Relaxed structures from a DFT study of interstitial O near the interface of orthorhombic HfO2(100) on amorphous SiO2

They can include metastable forms and reference structures, such as a clean host or a free molecule. Learned potentials proposed many of the starting structures, and made any amorphous part.

A periodic cell (Hf50O175Si37, charge +1, net moment 1 μB), relaxed in r2SCAN:
262
Lattice="11.2608 0 0 0.0512 11.2991 0 0 0 25.829" pbc="T T T"
O 9.627 7.992 -0.001
O 11.149 10.241 0.022
O 6.69 1.093 0.129
O 2.852 6.027 0.169
O 4.912 7.657 0.214
O 9.257 1.92 0.306
O 0.316 6.771 0.327
O 7.217 8.851 0.27
O 4.838 4.148 0.419
O 2.436 10.928 0.382
Hf 2.397 1.849 0.93
Hf 9.062 4.125 0.941
Hf 1.071 4.96 0.928
Hf 3.53 9.299 1.07
Hf 11.239 8.591 1.172
Hf 6.792 10.704 1.237
Hf 5.868 2.801 1.341
Hf 4.604 5.885 1.275
Hf 10.418 0.62 1.421
Hf 8.185 7.393 1.397
O 8.743 10.705 1.743
O 4.215 1.6 1.779
O 10.854 3.698 1.834
O 6.541 6.192 1.868
O 1.837 8.433 1.892
O 0.941 1.098 2.439
O 7.663 3.331 2.41
O 2.011 3.405 2.426
O 5.319 10.063 2.398
O 9.887 7.911 2.547
O 8.85 5.597 2.573
O 4.143 7.894 2.643
O 6.463 1.023 2.708
O 3.221 5.58 2.664
O 10.989 10.199 2.668
O 0.718 6.112 2.949
O 5.285 3.988 3.037
O 7.476 8.62 3.009
O 3.015 10.679 3.025
O 9.76 1.623 3.11
Hf 4.593 0.522 3.588
Hf 0.258 2.847 3.592
Hf 7.023 5.104 3.627
Hf 2.404 7.306 3.6
Hf 9.23 9.666 3.696
Hf 7.913 1.82 3.994
Hf 3.408 4.065 3.998
Hf 10.262 6.288 4
Hf 5.623 8.563 3.951
Hf 1.258 10.84 3.962
O 3.473 1.964 4.458
O 10.293 4.224 4.513
O 5.792 6.501 4.48
O 1.236 8.752 4.505
O 8.053 11.057 4.525
O 0.499 1.29 5.003
O 7.26 3.563 5.038
O 9.517 8.083 5.044
O 5.033 10.323 5.023
O 2.726 5.814 5.111
O 1.658 3.544 5.213
O 8.425 5.811 5.204
O 3.911 8.06 5.244
O 10.659 10.343 5.25
O 6.127 1.302 5.28
O 9.114 2.028 5.747
O 4.633 4.257 5.72
O 0.155 6.515 5.73
O 6.899 8.79 5.701
O 2.442 11.045 5.721
Hf 0.057 8.605 6.248
Hf 6.809 10.858 6.245
Hf 2.283 1.799 6.253
Hf 9.07 4.08 6.262
Hf 4.55 6.331 6.254
Hf 10.317 0.638 6.574
Hf 5.816 2.881 6.612
Hf 1.352 5.12 6.636
Hf 8.079 7.398 6.577
Hf 3.628 9.646 6.596
O 6.394 6.195 7.114
O 1.892 8.542 7.143
O 4.092 1.744 7.196
O 10.888 3.97 7.168
O 8.619 10.809 7.163
O 0.816 1.139 7.561
O 9.848 7.939 7.633
O 7.595 3.425 7.671
O 3.142 5.64 7.675
O 5.392 10.202 7.677
O 8.75 5.662 7.84
O 4.25 7.942 7.838
O 10.972 10.18 7.82
O 6.466 1.145 7.886
O 1.977 3.385 7.924
O 0.759 6.257 8.338
O 7.493 8.524 8.34
O 9.734 1.762 8.392
O 5.257 3.933 8.42
O 3.062 10.79 8.364
Hf 2.479 7.398 8.844
Hf 4.706 0.643 8.93
Hf 0.177 2.904 8.932
Hf 6.928 5.195 8.892
Hf 9.165 9.723 8.853
Hf 1.21 10.819 9.109
Hf 7.854 1.894 9.204
Hf 10.172 6.425 9.179
Hf 3.429 4.031 9.318
Hf 5.67 8.672 9.259
O 5.68 6.592 9.664
O 1.216 8.75 9.687
O 10.341 4.413 9.867
O 8.129 11.188 9.902
O 0.711 1.262 10.05
O 3.55 1.968 9.985
O 2.74 5.813 10.225
O 9.576 8.175 10.236
O 5.01 10.425 10.338
O 7.377 3.645 10.373
O 8.376 5.971 10.401
O 10.636 10.411 10.384
O 6.158 1.446 10.539
O 3.833 8.171 10.506
O 1.63 3.535 10.611
O 9.416 2.128 10.777
O 6.915 8.91 10.932
O 4.699 4.31 11.023
O 0.095 6.63 11.014
O 2.225 10.832 11.05
Hf 4.469 6.385 11.413
Hf 0.109 8.704 11.408
Hf 2.183 1.566 11.474
Hf 9.021 4.292 11.527
Hf 6.733 10.925 11.601
Hf 9.954 0.348 11.85
Hf 1.237 5.241 11.804
Hf 8.192 7.566 11.825
O 8.774 2.194 12.128
Hf 5.932 3.033 12.063
Hf 3.528 9.612 12.09
O 6.374 6.37 12.152
O 1.906 8.358 12.354
O 10.846 3.974 12.478
O 0.314 1.454 12.616
O 8.445 10.776 12.553
O 3.018 5.795 12.774
O 3.499 0.825 12.878
O 9.89 8.136 12.852
O 8.763 5.8 12.983
O 11.014 10.248 12.992
O 6.135 1.231 13.06
O 4.605 7.764 13.097
O 5.245 10.31 13.109
O 1.908 3.231 13.233
O 7.319 3.897 13.258
Si 0.287 2.857 13.402
O 4.508 3.286 13.504
O 7.291 8.278 13.523
Si 6.076 7.264 13.552
Si 4.847 0.494 13.745
O 0.829 5.815 13.744
Si 10.309 9.182 14.032
O 2.57 9.745 13.952
Si 7.756 5.204 14.158
Si 2.315 6.065 14.28
Si 3.169 3.438 14.35
O 6.438 6.082 14.636
O 0.301 8.561 14.827
O 10.993 2.686 14.858
O 2.94 4.831 15.12
O 2.605 7.382 15.147
Si 1.87 8.819 15.103
O 9.202 9.574 15.133
O 4.787 0.669 15.364
O 2.846 2.284 15.441
O 8.651 5.005 15.479
O 0.398 0.294 15.936
Si 11.025 1.753 16.182
Si 4.105 1.809 16.342
O 5.021 3.159 16.489
O 9.506 7.339 16.454
O 9.474 1.532 16.58
Si 9.23 8.928 16.642
O 1.887 9.54 16.562
Si 9.388 5.754 16.724
O 10.78 4.977 17.019
Si 0.648 10.453 17.096
O 7.466 3.085 17.235
O 0.552 2.6 17.307
O 7.818 9.167 17.442
O 10.516 9.633 17.361
Si 6.015 3.599 17.697
O 3.691 1.366 17.846
Si 8.637 2.159 17.813
Si 11.037 3.784 18.104
O 6.084 5.171 18.108
O 8.628 5.553 18.117
O 1.026 11.23 18.463
O 7.957 0.964 18.65
O 9.678 3.073 18.667
Si 7.084 8.915 18.9
O 5.548 2.767 18.998
Si 7.319 5.806 18.992
O 5.466 9.062 19.165
Si 4.258 1.849 19.312
O 0.656 4.301 19.325
O 7.309 7.377 19.284
O 1.244 6.885 19.661
O 10.024 0.009 19.876
Si 8.438 0.105 19.93
O 7.805 9.943 19.922
Si 0.356 10.928 19.91
O 4.743 0.551 20.116
O 0.504 9.347 20.091
O 3.282 2.658 20.343
Si 1.145 5.42 20.349
O 7.45 5.058 20.409
O 3.061 8.716 20.355
Si 1.53 8.215 20.55
Si 4.668 8.774 20.573
O 2.621 5.098 20.892
O 0.988 0.46 21.098
O 5.071 4.349 21.166
O 8.055 0.914 21.251
O 5.167 7.419 21.314
Si 3.559 3.902 21.388
O 0.169 5.499 21.645
Si 4.697 0.177 21.696
Si 6.564 4.612 21.68
O 5.032 9.899 21.686
O 1.094 7.907 22.085
O 3.27 0.473 22.334
O 7.211 3.26 22.255
Si 7.264 1.664 22.405
Si 1.693 0.677 22.52
O 5.784 1.033 22.527
O 6.464 5.76 22.823
Si 0.441 6.598 22.809
Si 5.436 7.015 22.864
O 3.376 3.675 22.991
O 1.386 2.15 23.122
O 4.053 6.697 23.625
O 1.244 10.894 23.633
O 10.339 6.769 23.654
O 6.152 8.214 23.718
O 8.112 1.409 23.767
O 1.585 6.181 23.859
Si 2.512 2.857 24.095
Si 2.792 6.953 24.638
O 3.312 1.747 24.936
O 2.613 8.482 25.144
Si 7.897 1.934 25.25
Si 10.125 6.442 25.24
Si 5.85 8.684 25.215
Si 1.139 11.078 25.218
O 1.869 3.585 25.461
O 10.618 4.787 25.489
O 7.4 3.434 25.605
O 5.179 10.111 25.602
O 0.578 1.246 25.743
O 8.581 5.898 25.798

A periodic cell (Hf50O175Si37), relaxed in r2SCAN:
262
Lattice="11.2608 0 0 0.0512 11.2991 0 0 0 25.829" pbc="T T T"
O 11.155 10.226 0.007
O 6.694 1.079 0.116
O 2.848 6.031 0.146
O 4.906 7.655 0.206
O 9.259 1.909 0.299
O 0.315 6.763 0.315
O 7.212 8.848 0.268
O 4.836 4.143 0.406
O 2.434 10.932 0.399
Hf 2.391 1.841 0.939
Hf 9.06 4.114 0.935
Hf 1.07 4.958 0.941
Hf 3.527 9.311 1.105
Hf 11.238 8.58 1.165
Hf 6.792 10.699 1.242
Hf 5.859 2.789 1.331
Hf 4.595 5.881 1.265
Hf 10.416 0.606 1.416
Hf 8.178 7.379 1.39
O 8.745 10.693 1.728
O 4.213 1.585 1.773
O 10.853 3.681 1.823
O 6.533 6.177 1.855
O 1.833 8.414 1.89
O 0.938 1.079 2.436
O 7.657 3.311 2.395
O 2.002 3.385 2.421
O 5.317 10.04 2.395
O 9.884 7.891 2.535
O 3.204 5.553 2.641
O 8.841 5.58 2.555
O 4.137 7.867 2.635
O 6.455 1.008 2.695
O 10.985 10.182 2.652
O 0.708 6.088 2.932
O 5.278 3.967 3.022
O 7.472 8.6 2.995
O 3.013 10.65 3.008
O 9.755 1.606 3.097
Hf 4.595 0.502 3.592
Hf 0.249 2.827 3.592
Hf 7.014 5.081 3.619
Hf 2.4 7.281 3.598
Hf 9.228 9.644 3.691
Hf 5.622 8.538 3.948
Hf 7.908 1.796 3.989
Hf 3.403 4.04 3.992
Hf 10.249 6.264 3.992
Hf 1.252 10.817 3.958
O 3.459 1.939 4.439
O 10.275 4.2 4.491
O 5.777 6.472 4.462
O 1.229 8.727 4.487
O 8.042 11.034 4.5
O 0.489 1.264 4.998
O 7.249 3.537 5.025
O 9.508 8.057 5.03
O 5.023 10.294 5.002
O 2.714 5.784 5.096
O 1.647 3.517 5.191
O 8.413 5.786 5.182
O 3.902 8.028 5.227
O 10.656 10.314 5.224
O 6.117 1.273 5.265
O 9.103 1.993 5.73
O 4.626 4.222 5.704
O 0.146 6.485 5.709
O 6.892 8.763 5.675
O 2.435 11.017 5.703
Hf 2.272 1.772 6.247
Hf 4.532 6.299 6.248
Hf 0.05 8.577 6.238
Hf 6.804 10.835 6.246
Hf 9.047 4.048 6.256
Hf 10.307 0.602 6.571
Hf 5.811 2.841 6.623
Hf 1.329 5.089 6.626
Hf 8.062 7.372 6.567
Hf 3.617 9.614 6.585
O 10.875 3.921 7.129
O 6.373 6.169 7.087
O 1.889 8.492 7.112
O 8.622 10.746 7.13
O 4.085 1.698 7.166
O 0.819 1.091 7.563
O 9.844 7.895 7.61
O 5.375 10.168 7.622
O 7.589 3.387 7.664
O 3.121 5.605 7.665
O 8.719 5.632 7.806
O 4.244 7.906 7.825
O 10.977 10.139 7.782
O 6.483 1.111 7.891
O 1.956 3.338 7.886
O 0.741 6.209 8.323
O 7.479 8.488 8.314
O 9.729 1.691 8.362
O 5.212 3.905 8.387
O 3.048 10.737 8.36
Hf 2.473 7.38 8.846
Hf 9.168 9.664 8.84
Hf 4.712 0.596 8.909
Hf 0.156 2.838 8.908
Hf 6.896 5.154 8.869
Hf 10.147 6.367 9.149
Hf 1.197 10.749 9.116
Hf 7.904 1.861 9.273
Hf 3.373 4.019 9.289
Hf 5.661 8.633 9.258
O 1.175 8.694 9.636
O 5.671 6.543 9.669
O 10.262 4.308 9.756
O 8.191 11.154 9.898
O 3.535 1.931 9.991
O 0.614 1.186 10.078
O 2.681 5.801 10.216
O 9.521 8.102 10.211
O 5.106 10.383 10.218
O 7.248 3.623 10.32
O 10.64 10.311 10.324
O 8.35 5.896 10.383
O 6.13 1.366 10.511
O 3.84 8.137 10.499
O 1.577 3.503 10.567
O 6.942 8.856 10.941
O 9.177 2.154 11.005
O 4.588 4.3 10.969
O 11.22 6.507 10.994
O 2.228 10.783 11.09
Hf 8.995 4.208 11.44
Hf 4.432 6.365 11.41
Hf 0.088 8.6 11.411
Hf 2.149 1.52 11.473
Hf 9.953 0.386 11.645
Hf 6.687 10.862 11.625
Hf 1.221 5.237 11.802
Hf 8.173 7.472 11.823
Hf 5.751 2.911 11.905
O 6.324 6.292 12.177
O 1.781 8.177 12.272
Hf 3.312 9.442 12.274
O 10.808 3.957 12.443
O 8.419 11.038 12.531
O 0.267 1.453 12.614
O 7.496 3.45 12.795
O 2.99 5.783 12.78
O 3.444 0.966 12.923
O 9.844 8.078 12.878
O 10.924 10.228 12.904
O 6.041 1.196 13.028
O 8.66 5.664 13.017
O 4.577 7.703 13.147
O 5.138 10.297 13.052
O 1.908 3.254 13.195
Si 0.29 2.872 13.368
O 4.543 3.393 13.487
O 7.257 8.242 13.495
Si 6.062 7.2 13.566
Si 4.766 0.466 13.737
O 0.789 5.803 13.738
Si 10.286 9.194 14
O 2.683 9.83 14.141
O 7.615 3.622 14.228
Si 3.184 3.495 14.312
Si 2.268 6.099 14.276
Si 7.889 5.273 14.405
O 6.478 6.077 14.698
O 0.298 8.668 14.825
O 11.051 2.789 14.851
O 2.913 4.868 15.112
O 9.163 9.537 15.117
O 2.527 7.408 15.166
Si 1.869 8.895 15.159
O 4.789 0.679 15.361
O 2.906 2.357 15.432
O 8.827 5.379 15.681
O 0.541 0.412 15.922
Si 11.129 1.852 16.162
Si 4.162 1.861 16.32
O 5.118 3.184 16.493
O 9.585 1.602 16.57
Si 9.238 9.09 16.688
O 1.804 9.532 16.67
O 9.717 7.55 16.806
Si 9.577 5.965 16.974
Si 0.659 10.586 17.109
O 7.576 3.156 17.249
O 10.945 5.133 17.198
O 0.654 2.709 17.28
O 7.784 9.27 17.435
O 10.43 9.964 17.356
Si 6.108 3.632 17.699
O 3.741 1.437 17.836
Si 8.745 2.212 17.802
O 6.202 5.204 18.127
Si 11.155 3.833 18.158
O 8.776 5.627 18.316
O 0.963 0.075 18.484
O 8.066 1 18.613
O 9.785 3.107 18.677
Si 7.067 8.986 18.892
O 5.623 2.805 19.003
Si 7.384 5.867 19.058
O 5.448 9.103 19.163
Si 4.311 1.907 19.301
O 7.314 7.45 19.273
O 0.777 4.24 19.419
O 1.278 6.873 19.666
Si 8.458 0.156 19.93
O 7.773 10.019 19.922
Si 0.375 10.956 19.912
O 0.555 9.365 19.97
O 10.087 11.293 19.995
O 4.771 0.599 20.11
O 3.335 2.717 20.335
Si 1.202 5.425 20.394
O 3.068 8.721 20.392
O 7.474 5.155 20.494
Si 1.528 8.23 20.524
Si 4.675 8.804 20.581
O 2.673 5.152 20.972
O 1.028 0.438 21.118
O 8.039 1.02 21.205
O 5.113 4.371 21.199
O 5.199 7.453 21.316
Si 3.6 3.928 21.418
Si 4.72 0.22 21.686
Si 6.588 4.663 21.742
O 0.183 5.517 21.653
O 5.046 9.939 21.679
O 1.012 7.965 22.045
O 3.301 0.513 22.338
O 7.243 3.316 22.319
Si 7.278 1.714 22.409
Si 1.723 0.685 22.535
O 5.799 1.08 22.524
Si 0.419 6.643 22.798
O 6.455 5.802 22.886
Si 5.432 7.061 22.875
O 3.409 3.67 23.014
O 1.402 2.159 23.126
O 4.037 6.748 23.611
O 10.317 6.772 23.647
O 1.282 10.894 23.64
O 6.139 8.268 23.717
O 8.128 1.403 23.757
O 1.579 6.25 23.834
Si 2.526 2.858 24.109
Si 2.784 6.989 24.64
O 3.316 1.739 24.945
Si 7.901 1.922 25.244
Si 10.12 6.432 25.236
O 2.604 8.51 25.157
Si 5.838 8.698 25.225
Si 1.148 11.07 25.223
O 1.875 3.585 25.465
O 10.619 4.781 25.484
O 7.401 3.421 25.592
O 5.169 10.121 25.619
O 0.577 1.238 25.738
O 8.577 5.886 25.785
O 9.621 7.982 25.824

A periodic cell (Hf50O175Si37, charge +1, net moment 1 μB), relaxed in r2SCAN:
262
Lattice="11.2608 0 0 0.0512 11.2991 0 0 0 25.829" pbc="T T T"
O 2.813 6.012 0.05
O 11.141 10.225 0.008
O 6.702 1.089 0.117
O 4.713 7.766 0.2
O 9.26 1.922 0.306
O 0.32 6.757 0.279
O 7.132 8.831 0.283
O 4.832 4.2 0.419
O 2.43 10.866 0.359
Hf 9.044 4.125 0.941
Hf 2.397 1.846 0.958
Hf 1.038 4.943 0.959
Hf 4.571 5.96 1.231
Hf 11.253 8.571 1.159
Hf 5.851 2.822 1.328
Hf 3.618 9.501 1.346
Hf 6.819 10.729 1.254
Hf 10.424 0.612 1.418
Hf 8.172 7.394 1.383
O 8.758 10.691 1.713
O 4.222 1.585 1.79
O 10.842 3.692 1.838
O 6.497 6.219 1.836
O 1.916 8.415 1.753
O 0.955 1.079 2.445
O 7.654 3.331 2.396
O 1.995 3.396 2.429
O 9.89 7.903 2.526
O 5.358 10.082 2.459
O 3.191 5.574 2.586
O 8.818 5.605 2.552
O 11.003 10.183 2.645
O 6.478 1.036 2.693
O 4.158 7.901 2.699
O 0.704 6.128 2.903
O 5.28 3.961 3.037
O 7.487 8.609 3.004
O 3.04 10.673 3.019
O 9.765 1.607 3.097
Hf 0.25 2.84 3.61
Hf 7.008 5.095 3.623
Hf 2.403 7.285 3.601
Hf 4.659 0.565 3.657
Hf 9.241 9.652 3.695
Hf 7.928 1.819 3.997
Hf 3.409 4.062 3.983
Hf 10.241 6.284 3.993
Hf 5.659 8.545 4.005
Hf 1.24 10.845 3.982
O 3.463 1.966 4.442
O 1.244 8.743 4.443
O 10.281 4.22 4.486
O 5.793 6.485 4.475
O 8.049 11.048 4.497
O 0.49 1.283 5.006
O 7.256 3.558 5.026
O 9.518 8.073 5.028
O 5.031 10.316 5.026
O 2.728 5.803 5.064
O 1.654 3.535 5.19
O 8.424 5.801 5.183
O 10.682 10.328 5.218
O 6.115 1.293 5.252
O 3.922 8.04 5.257
O 9.109 2.008 5.73
O 4.624 4.237 5.701
O 0.168 6.505 5.686
O 6.912 8.783 5.696
O 2.444 11.033 5.697
Hf 0.061 8.587 6.243
Hf 2.279 1.793 6.263
Hf 9.05 4.065 6.268
Hf 4.54 6.31 6.27
Hf 6.816 10.857 6.267
Hf 10.311 0.615 6.588
Hf 5.811 2.867 6.636
Hf 1.33 5.103 6.629
Hf 8.076 7.38 6.586
Hf 3.627 9.629 6.604
O 10.883 3.937 7.126
O 6.382 6.182 7.091
O 1.894 8.506 7.103
O 8.635 10.753 7.13
O 4.096 1.708 7.166
O 0.828 1.1 7.561
O 9.863 7.902 7.606
O 5.393 10.177 7.634
O 7.595 3.401 7.664
O 3.119 5.619 7.655
O 8.727 5.644 7.811
O 4.248 7.919 7.838
O 10.984 10.149 7.781
O 6.493 1.124 7.881
O 1.964 3.348 7.884
O 0.744 6.218 8.316
O 7.493 8.49 8.323
O 9.738 1.704 8.357
O 5.213 3.92 8.382
O 3.058 10.751 8.361
Hf 4.726 0.604 8.921
Hf 0.167 2.848 8.917
Hf 6.904 5.165 8.884
Hf 2.479 7.388 8.856
Hf 9.179 9.668 8.852
Hf 1.206 10.752 9.123
Hf 10.157 6.372 9.162
Hf 7.914 1.869 9.282
Hf 3.376 4.024 9.303
Hf 5.67 8.639 9.274
O 1.176 8.697 9.632
O 5.676 6.551 9.67
O 10.269 4.314 9.759
O 8.204 11.16 9.897
O 3.55 1.939 10
O 0.627 1.194 10.07
O 2.684 5.807 10.215
O 9.529 8.107 10.214
O 5.109 10.391 10.227
O 7.254 3.627 10.315
O 10.65 10.316 10.325
O 8.357 5.901 10.389
O 6.141 1.369 10.506
O 3.846 8.144 10.5
O 1.586 3.507 10.569
O 6.951 8.862 10.947
O 9.185 2.157 11.003
O 4.598 4.311 10.966
O 11.228 6.51 10.999
O 2.226 10.781 11.087
Hf 8.997 4.212 11.449
Hf 4.432 6.374 11.417
Hf 0.098 8.604 11.419
Hf 2.154 1.514 11.481
Hf 9.953 0.384 11.648
Hf 6.689 10.864 11.638
Hf 1.222 5.236 11.813
Hf 8.178 7.475 11.838
Hf 5.746 2.909 11.904
O 6.325 6.304 12.176
O 1.793 8.177 12.269
Hf 3.317 9.451 12.292
O 10.809 3.953 12.448
O 8.422 11.04 12.537
O 0.273 1.447 12.597
O 7.489 3.448 12.786
O 2.996 5.774 12.784
O 3.441 0.934 12.927
O 9.853 8.079 12.883
O 10.932 10.227 12.904
O 6.036 1.195 13.025
O 8.655 5.661 13.024
O 4.576 7.708 13.148
O 5.155 10.29 13.065
O 1.903 3.241 13.204
Si 0.285 2.858 13.368
O 4.529 3.375 13.476
O 7.262 8.241 13.506
Si 6.06 7.205 13.571
Si 4.772 0.458 13.748
O 0.795 5.796 13.744
Si 10.299 9.195 14.008
O 7.598 3.613 14.219
O 2.691 9.822 14.156
Si 3.181 3.479 14.319
Si 2.276 6.086 14.284
Si 7.871 5.263 14.406
O 6.462 6.072 14.694
O 11.02 2.73 14.837
O 0.311 8.658 14.824
O 2.916 4.852 15.117
O 9.182 9.552 15.122
O 2.542 7.394 15.167
Si 1.881 8.878 15.169
O 4.798 0.673 15.37
O 2.909 2.339 15.436
O 8.798 5.351 15.688
O 0.536 0.361 15.943
Si 11.112 1.799 16.153
Si 4.167 1.855 16.329
O 5.122 3.18 16.49
O 9.572 1.556 16.577
Si 9.243 9.078 16.686
O 1.817 9.494 16.686
O 9.704 7.531 16.77
Si 9.573 5.949 16.959
Si 0.668 10.539 17.133
O 0.652 2.669 17.248
O 7.578 3.143 17.249
O 10.942 5.112 17.152
O 7.789 9.273 17.428
O 10.442 9.916 17.387
Si 6.114 3.636 17.692
O 3.748 1.444 17.849
Si 8.745 2.198 17.803
Si 11.164 3.811 18.107
O 6.219 5.211 18.099
O 8.798 5.629 18.323
O 1.038 11.292 18.522
O 8.059 1.003 18.632
O 9.799 3.099 18.657
Si 7.072 8.99 18.882
O 5.619 2.837 19.012
Si 7.393 5.871 19.041
O 5.451 9.122 19.148
Si 4.318 1.924 19.308
O 0.833 4.228 19.332
O 7.309 7.452 19.258
O 1.305 6.878 19.647
Si 8.457 0.15 19.939
O 7.776 10.012 19.925
Si 0.373 10.933 19.952
O 10.087 11.287 19.998
O 4.784 0.621 20.122
O 0.536 9.347 20.133
Si 1.173 5.412 20.332
O 3.343 2.726 20.354
O 3.078 8.726 20.404
O 7.462 5.154 20.478
Si 1.555 8.197 20.564
Si 4.687 8.825 20.564
O 2.589 5.125 21.034
O 1.018 0.472 21.128
O 8.036 1.01 21.219
O 5.075 4.448 21.214
O 5.223 7.474 21.294
Si 3.582 3.937 21.437
O 0.042 5.505 21.502
Si 4.724 0.229 21.692
Si 6.574 4.68 21.726
O 5.051 9.949 21.675
O 1.121 7.817 22.099
O 3.301 0.509 22.349
O 7.202 3.321 22.303
Si 7.271 1.721 22.408
Si 1.724 0.69 22.538
O 5.799 1.075 22.55
Si 0.37 6.502 22.731
Si 5.433 7.06 22.84
O 6.484 5.831 22.876
O 3.436 3.649 23.039
O 1.408 2.155 23.158
O 4.005 6.654 23.495
O 10.32 6.732 23.633
O 1.283 10.885 23.64
O 1.516 5.873 23.695
O 8.135 1.437 23.756
O 6.018 8.281 23.751
Si 2.54 2.847 24.129
Si 2.693 6.699 24.422
O 2.27 8.263 24.834
O 3.329 1.733 24.976
Si 7.905 1.938 25.244
Si 10.112 6.429 25.228
Si 1.132 11.067 25.22
Si 5.741 8.741 25.255
O 1.887 3.57 25.5
O 10.604 4.774 25.496
O 7.391 3.433 25.6
O 5.13 10.183 25.691
O 0.588 1.235 25.753
O 8.569 5.895 25.783
O 9.622 7.987 25.815
